Simulation summary

We ran PBE on the neutral V_{Au} defect in Ta5AuS (F-43m) (28-atom cell) and found that its density of states within about 0.4 eV of the Fermi energy is 0.619 states/eV per atom.

We ran LDA on B substituting for C in Ti3C2Ge (P63/mmc) (25% B) (remark: doubtful: the average over energy may be far from the value at the Fermi level itself, and can even change the other way) and found that its density of states within about 0.4 eV of the Fermi energy is 0.378 states/eV per atom.

We ran r²SCAN on ordered Sn0.375Si0.375Ge0.25 (P1) and found that its density of states within about 0.4 eV of the Fermi energy is 0.239 states/eV per atom and its energy of mixing ΔE_mix (reference states: Sn3Ge5 and Sn3Si5, both in space group R3) is 4.326 meV per atom.

We ran rSCAN on the neutral Si_{Mg} defect in MgB2Si2 (P21/c) (30-atom cell) and found that its density of states within about 0.4 eV of the Fermi energy is 0.259 states/eV per atom.

When the In_{Sn} defect (next to 3 Ge and 1 Si) in Sn2SiGe3 (P3m1) (1 in 8) is calculated with MS2, the density of states within about 0.4 eV of the Fermi energy is 0.139 states/eV per atom.

When NbMoSe2Te2 (P3m1) is calculated with r²SCAN, the density of states within about 0.4 eV of the Fermi energy is 0.426 states/eV per atom.

When Li4Pt3Pd3B2 (P21) is calculated with PBEsol, the density of states within about 0.4 eV of the Fermi energy is 0.320 states/eV per atom.

We ran PBE on the N_{O} defect (next to 2 Ti) in Ba2TiTaO6 (Cmmm) (1 in 18) and found that its density of states within about 0.4 eV of the Fermi energy is 0.181 states/eV per atom.

When the Ta_{W} defect in NbWS2Se2 (P3m1) (1 in 4) is calculated with GFN1-xTB (tight binding), the density of states within about 0.4 eV of the Fermi energy is 0.682 states/eV per atom.

We ran r²SCAN on Ca4In2N (I41/amd) and found that its density of states within about 0.4 eV of the Fermi energy is 0.271 states/eV per atom.

We ran r²SCAN on the neutral V_{N} defect (next to 3 Nb and 3 Ta) in TiTaNb2N4 (P3m1) (32-atom cell) and found that its density of states within about 0.4 eV of the Fermi energy is 0.336 states/eV per atom.

We ran PBE on TaW3 (Fm-3m) and found that its density of states within about 0.4 eV of the Fermi energy is 0.400 states/eV per atom, its G_Hill is 121.0 GPa, its Young's modulus E in the Hill approximation is 317.2 GPa, its mixing energy relative to Ta and W in the Im-3m structure is -90.29 meV per atom, its Poisson's ratio (Voigt–Reuss–Hill average) is 0.310 and its longitudinal acoustic velocity (polycrystalline average) is 4.893 km/s.

We ran r²SCAN on a neutral C interstitial in fcc Ir (Fm-3m) (27-atom cell) and found that its density of states within about 0.4 eV of the Fermi energy is 0.872 states/eV per atom.

When ZrSnS2Se2 (P2/m) (under +3% of biaxial strain in the (100) plane (on the ordered crystal's own axes)) is calculated with PBE+D3(BJ), the density of states within about 0.4 eV of the Fermi energy is 0.249 states/eV per atom.

We ran r²SCAN on the neutral Mo_{W} defect in ordered W0.5Mo0.5N (Pmm2) (32-atom cell) and found that its density of states within about 0.4 eV of the Fermi energy is 0.526 states/eV per atom.

We ran PBEsol on Al2Cu (P-3m1) and found that its density of states within about 0.4 eV of the Fermi energy is 0.272 states/eV per atom.

We ran r²SCAN on HfTiTa2Nb2C6 (P3m1) and found that its density of states within about 0.4 eV of the Fermi energy is 0.290 states/eV per atom.

When the Nb_{W} defect (6-fold site) in W2Ti2C3Si (P-3m1) (8.33% Nb) is calculated with PBE, the density of states within about 0.4 eV of the Fermi energy is 0.394 states/eV per atom.

We ran r²SCAN on the Fe_{Cr} defect in rutile CrO2 (12.5% Fe) and found that its density of states within about 0.4 eV of the Fermi energy is 0.264 states/eV per atom, its spin polarization P close to the Fermi level is 79.37 %, its total spin magnetic moment of the cell is 15.98 Bohr magnetons and its highest spin magnetic moment among all atomic sites is 2.205 Bohr magnetons.

We ran LDA on PtNi2 (P-3m1) (under -3% of biaxial strain in the (0001) plane ({111} on the underlying cubic axes)) and found that its density of states within about 0.4 eV of the Fermi energy is 1.450 states/eV per atom, its spin polarization P close to the Fermi level is -57.38 % and its highest spin magnetic moment among all atomic sites is 0.693 Bohr magnetons.

When Sn2S2SeTe (P3m1) (under +1% of biaxial strain in the (0001) plane (on the ordered crystal's own axes)) is calculated with PBE+D3(BJ), the density of states within about 0.4 eV of the Fermi energy is 0.247 states/eV per atom.

We ran PBEsol on PdPt3Ge2Si2 (Pm) and found that its density of states within about 0.4 eV of the Fermi energy is 0.271 states/eV per atom.

We ran PBEsol on the neutral H_{i} defect in fcc Ti (36-atom cell) and found that its density of states within about 0.4 eV of the Fermi energy is 1.583 states/eV per atom.

We ran PBEsol on the Sn_{Mo} defect (site 2 of 2) in MoN (P63/mmc) (6.25% Sn) and found that its density of states within about 0.4 eV of the Fermi energy is 0.433 states/eV per atom.

When the Sc_{Zr} defect (site 1 of 2) in HfZr2TiSi4 (Pm) (1 in 8) is calculated with r²SCAN, the density of states within about 0.4 eV of the Fermi energy is 0.327 states/eV per atom.

We ran PBEsol+SOC on LiAg3 (I4/mmm) and found that its density of states within about 0.4 eV of the Fermi energy is 0.278 states/eV per atom.

When a neutral Cu vacancy in Mg6CuSb (Amm2) (32-atom cell) is calculated with LDA, the density of states within about 0.4 eV of the Fermi energy is 0.366 states/eV per atom.

We ran PBE on VMoN2 (P3m1) and found that its density of states within about 0.4 eV of the Fermi energy is 0.398 states/eV per atom.

We ran AM05 on the neutral V_{Ti} defect in C54 TiSi2 (Fddd) (36-atom cell) and found that its density of states within about 0.4 eV of the Fermi energy is 0.409 states/eV per atom.

When the neutral V_{B} defect in hexagonal HfB2 (24-atom cell) is calculated with PBE, the density of states within about 0.4 eV of the Fermi energy is 0.242 states/eV per atom.

In experiments on MnZn3 (α), the ordered moment is 2.5 μB (for Mn, neutron diffraction). We ran PBE on L12 MnZn3 (Pm-3m) (remark: not the ground state) and found that its density of states within about 0.4 eV of the Fermi energy is 0.570 states/eV per atom, its spin polarization P close to the Fermi level is -30.85 % and its highest spin magnetic moment among all atomic sites is 3.001 Bohr magnetons.

When the neutral Ir_{In} defect (12-fold site) in LaIrIn5 (P4/mmm) (28-atom cell) is calculated with r²SCAN, the density of states within about 0.4 eV of the Fermi energy is 0.389 states/eV per atom.